Calculated properties

- SiO2 on fully strained Si0.5Ge0.5(001) (a∥ = a_Si), Si dangling bond (backed by two Si and one Ge, a centre of the Pb family) with N in place of the Si near the interface, 0.9 Å into the Si0.5Ge0.5 from interface 1: HSE06 (remark: one site in one model; one charge is only metastable; this method missed its lab check) transition level above valence band of Si0.5Ge0.5 (0/-1) 1.36 eV, transition level above valence band of Si0.5Ge0.5 (0/-2) 1.23 eV, transition level above valence band of Si0.5Ge0.5 (-1/-2) 1.10 eV